We ran DFT (PBEsol) on Hf₈CoRhZn₂ (space group No. 139) and found that its formation energy per atom is -0.3 eV/atom.
When K2SCl4I2 (space group I4/m) is calculated with DFT (r2SCAN), the formation energy per atom is -1.0 eV/atom.